formula & symmetry & system & theory & remark & result \\
\hline
YFe$_2$C$_6$ & P$\bar{3}$1m, trigonal & - & r2SCAN & doubtful: the cell's symmetry or starting geometry may have kept it from a lower structure & density of states within about 0.2 eV of the Fermi energy 0.473 states/eV per atom \\
ScPdCu$_3$Ni & R3m, rhombohedral & biaxial ε$_∥$ = +1%, (0001) plane & r2SCAN & - & density of states within about 0.2 eV of the Fermi energy 0.430 states/eV per atom; E$_{strained}$ − E$_{unstrained}$ 2.095 meV atom⁻¹; mean biaxial stress (tension positive) 2.510 GPa \\
MnCrAl$_6$ & P4/mmm, tetragonal & - & TASK & - & density of states within about 0.2 eV of the Fermi energy 0.355 states/eV per atom; spin polarization near E$_F$ -18.13 %; max. atomic spin moment m$_s$ 2.975 μB \\
Ta$_2$Cu & Fmmm, orthorhombic & - & OFR2 & - & density of states within about 0.2 eV of the Fermi energy 0.738 states/eV per atom; mean Fermi speed 4.699 10⁵ m/s \\
NiPtAu$_2$Ag$_4$ & Pm, monoclinic & - & PBEsol & - & density of states within about 0.2 eV of the Fermi energy 0.472 states/eV per atom \\
diiron silicide & P$\bar{3}$m1, trigonal & biaxial ε$_∥$ = -0.5%, (0001) plane & r2SCAN & - & density of states within about 0.2 eV of the Fermi energy 0.375 states/eV per atom; spin polarization near E$_F$ 65.53 %; max. atomic spin moment m$_s$ 2.754 μB \\
ZrIr6Al & P4/mmm & +2% uniaxial strain along [001] & vdW-DF-cx & - & density of states within about 0.2 eV of the Fermi energy 0.886 states/eV per atom \\
YLu$_2$Au$_3$ & P4/mmm, tetragonal & - & LAK & - & density of states within about 0.2 eV of the Fermi energy 0.477 states/eV per atom \\
Cu$_5$Zn$_4$In & P4/mmm, tetragonal & uniaxial [110] strain of +1.6% & HSE06 & - & density of states within about 0.2 eV of the Fermi energy 0.198 states/eV per atom; applied uniaxial stress (σ > 0 for tension) 1.737 GPa \\
ordered CGe$_{0.5}$Si$_{0.5}$ & R3m, rhombohedral & at p = 8 GPa & r2SCAN+rVV10 & - & density of states within about 0.2 eV of the Fermi energy 0.236 states/eV per atom \\
Hf$_2$SnS$_4$Te$_2$ & P3m1, trigonal & biaxial ε$_∥$ = -2.4%, (0001) plane & r2SCAN+D3(BJ) & - & density of states within about 0.2 eV of the Fermi energy 0.255 states/eV per atom; E$_{strained}$ − E$_{unstrained}$ 14.01 meV atom⁻¹; mean biaxial stress (tension positive) -3.645 GPa \\
IrPd$_2$AgO$_6$ & R3, rhombohedral & lattice fixed to that of IrNi$_2$AgO$_6$ & LDA+U & - & density of states within about 0.2 eV of the Fermi energy 0.568 states/eV per atom \\
MgLaAgGa$_2$ & I$\bar{4}$m2, tetragonal & lattice fixed to that of MgLaAgSi$_2$ & PBEsol & - & density of states within about 0.2 eV of the Fermi energy 0.466 states/eV per atom \\
scandium monophosphide & P$\bar{6}$m2, hexagonal & uniaxial [11$\bar{2}$0] strain of -1.5% & PBEsol & - & density of states within about 0.2 eV of the Fermi energy 0.149 states/eV per atom; E$_{strained}$ − E$_{unstrained}$ 1.767 meV atom⁻¹; applied uniaxial stress (σ > 0 for tension) -1.941 GPa \\
Ir$_2$CoNiAl$_4$ & P4mm, tetragonal & - & PBEsol & - & density of states within about 0.2 eV of the Fermi energy 0.354 states/eV per atom; spin polarization near E$_F$ 18.61 %; Hill shear modulus 106.8 GPa; E$_{Hill}$ 274.4 GPa; elastic constant C$_{11}$ 334.7 GPa; elastic constant C$_{12}$ 139.0 GPa \\
niobium gallium carbide MAX phase & P6$_3$/mmc, hexagonal & uniaxial [0001] strain of +0.5% & HISS+SOC & - & density of states within about 0.2 eV of the Fermi energy 0.326 states/eV per atom; E$_{strained}$ − E$_{unstrained}$ 0.213 meV atom⁻¹; applied uniaxial stress (σ > 0 for tension) 1.188 GPa \\